Simulation summary

Formula	Space group	System	Theory	g(EF), electronic density of states per atom at the Fermi level [states/(eV atom)]
iridium	Fm-3m, #225	isolated [111] nanowire with a diameter of 1.22 nm, made, 55 atoms per period	r²SCAN	1.16
ruthenium aluminide	Pm-3m, #221	free-standing (110) nanofilm (thickness 0.42 nm), 2-atomic-layer-thick film	r²SCAN	0.868